{"formula": "Si substituting for Co at the coincidence interface of B20 CoSi(001) with Ta-terminated WC-type TaN(0001)", "case": "one antisite atom per 1.54 nm², matched at 8:21 surface cells, rotated by 0°, TaN strained by -0.5% and -1.5%", "xc": "RPBE", "remark": "not checked against measurements; an idealized interface, with no sites tried inside the TaN; the interface was relaxed in a higher electronic state", "segregation energy from a substitutional site in bulk CoSi (negative if bound) (most stable site) [eV]": -1.89}
{"formula": "Co occupying Si sites at the coincidence-lattice interface of B20-structured CoSi(001) against N-terminated TiN(111)", "case": "one antisite atom per 1.15 nm², matched at 6:15 surface cells, rotated by 0°, TiN strained by 1.5% and -2.4%", "xc": "GGA-PBEsol", "remark": "not checked against measurements; an idealized interface, with no sites tried inside the TiN; the interface was relaxed in a higher electronic state", "segregation energy from a substitutional site in bulk CoSi (negative if bound) (most stable site) [eV]": -0.89}
{"formula": "Co_Si at the coincidence interface of B20 CoSi(001) with O-terminated α-quartz SiO2(0001)", "case": "one antisite atom per 1.54 nm², matched at 8:7 surface cells, rotated by 0°, SiO2 strained by 2.9% and 1.8%", "xc": "GGA-PBEsol", "remark": "not checked against measurements; an idealized interface, with no sites tried inside the SiO2; the partner has distorted; the host has moments that may be an artifact; the interface was relaxed in a higher electronic state", "segregation energy from a substitutional site in bulk CoSi (negative if bound) (most stable site) [eV]": -0.30}